Calculated properties

* Pd1 Pt3 Te8 (space group R-3): DFT-PBEsol (remark: doubtful: differences from other cells or methods may come from unequal k-meshes, smearings or other settings) shear modulus (VRH average) 32.93 GPa, E_VRH 89.31 GPa, elastic stiffness coefficient c11 145.7 GPa, elastic stiffness coefficient c12 82.99 GPa, elastic stiffness coefficient c13 80.74 GPa, elastic stiffness coefficient c33 149.3 GPa
* ScHfSn (space group P4/nmm), (100) surface, 8.4 Å film: DFT-r2SCAN density of states within about 0.2 eV of the Fermi energy 0.956 states/eV per atom
* Ca3 Ge4 Ru4 (space group I-43m), substitutional silicon impurity at the germanium site, substituted fraction x = 1/12: DFT-r2SCAN a-axis length 7.546 Å, ⟨dNN⟩ (dopant site, 4-fold coordination) 2.369 Å, change in cell volume per atom -0.538 %
* In1 Pt1 Rh1 Sc1 (space group I-4m2): DFT-HSE06 calculated bandgap 0.00 eV